Within BEEF-vdW, GaSH in P1, triclinic is found to have a calculated largest energy gap near the Fermi level of 2.490 eV and a calculated E_LUMO − E_HOMO of 2.490 eV.
Within HSE06, Tl2TiFCl4 in P4/mmm, tetragonal is found to have a calculated largest energy gap near the Fermi level of 2.325 eV, a calculated E_LUMO − E_HOMO of 2.325 eV and a largest atomic spin magnetic moment of 0.757 Bohr magnetons.
Within MS-PBEl, Si-site Bi (Bi_Si) in MgAg2SiS4 in I-42m, tetragonal (1 of 4 replaced) is found to have a calculated largest energy gap near the Fermi level of 1.417 eV and a calculated E_LUMO − E_HOMO of 0.000 eV.
Within r²SCAN, Br-site I (I_Br) (site 2 of 2) in Cs2TaSBr5 in I4mm, tetragonal (1 of 20 replaced) is found to have a calculated largest energy gap near the Fermi level of 1.976 eV and a calculated E_LUMO − E_HOMO of 1.976 eV.
Within SCAN+rVV10, Te-site Cl (Cl_Te) (site 3 of 3) in Pb6SeTe5 in Pmmm, orthorhombic (1 of 10 replaced) is found to have a calculated largest energy gap near the Fermi level of 0.447 eV and a calculated E_LUMO − E_HOMO of 0.000 eV.
Br-site Cl (Cl_Br) (4-fold site) in CsPbBr3 (cesium lead tribromide) in Cmcm, orthorhombic (1 of 18 replaced) was studied in HSE06, where its calculated largest energy gap near the Fermi level equals 3.625 eV and its calculated E_LUMO − E_HOMO equals 3.625 eV.
Ge substituting for V in YVO4 in I41/amd (1 in 6) was studied in PBEsol, where its calculated largest energy gap near the Fermi level equals 2.897 eV and its calculated E_LUMO − E_HOMO equals 0.000 eV. Experimentally, undoped YVO4 (I41/amd) has an optical gap of 4.0 eV (absorption edge, approximate).
Within LDA, alpha-boron is found to have a calculated largest energy gap near the Fermi level of 1.522 eV and a calculated E_LUMO − E_HOMO of 1.522 eV. Measurements on B (phase not stated) find a band gap of 1.55 eV (298 K).
N-site B (B_N) in pyrite-type SiN2 (1 of 16 replaced) was studied in RS-DDH, where its calculated largest energy gap near the Fermi level equals 3.015 eV, its calculated E_LUMO − E_HOMO equals 1.506 eV, its net spin magnetisation per cell equals 2 Bohr magnetons and its largest atomic spin magnetic moment equals 0.536 Bohr magnetons.
Within HSE06, CsPbI3 (cesium lead triiodide) in Cmcm, orthorhombic is found to have a calculated largest energy gap near the Fermi level of 3.092 eV and a calculated E_LUMO − E_HOMO of 3.092 eV.
Within HSE06, a neutral Se-on-Pb antisite (Se_Pb) (next to 3 S and 3 Te) in Pb8S3SeTe4 in R-3m, rhombohedral (32-atom supercell) is found to have a calculated largest energy gap near the Fermi level of 0.884 eV and a calculated E_LUMO − E_HOMO of 0.884 eV.
Within PBEsol, a neutral Se vacancy in YInSe3 in R-3 (30-atom cell) is found to have a calculated largest energy gap near the Fermi level of 0.977 eV and a calculated E_LUMO − E_HOMO of 0.977 eV.
Cd6SSe2Te3 in Cm, monoclinic was studied in HSE06, where its calculated largest energy gap near the Fermi level equals 1.189 eV and its calculated E_LUMO − E_HOMO equals 1.189 eV.
Within HSE06, Ge-site Pb (Pb_Ge) in chalcopyrite magnesium germanium phosphide (Pb doping level: 12.5%) is found to have a calculated largest energy gap near the Fermi level of 1.964 eV and a calculated E_LUMO − E_HOMO of 1.964 eV. Measurements on undoped MgGeP2 (sphalerite, F-43m) find a band gap of 2.0 eV.
Within RS-DDH, Hf-site Sb (Sb_Hf) in Rb2Ag2HfS4 in C222, orthorhombic (1 of 4 replaced) is found to have a calculated largest energy gap near the Fermi level of 1.622 eV, a calculated E_LUMO − E_HOMO of 1.622 eV, a net spin magnetisation per cell of 1 Bohr magnetons and a largest atomic spin magnetic moment of 0.158 Bohr magnetons.
A neutral native Br interstitial (Br_i) in Cs3RbBr4 in I4/mmm, tetragonal (32-atom supercell) was studied in DD-RSH-CAM (remark: doubtful), where its calculated largest energy gap near the Fermi level equals 4.102 eV.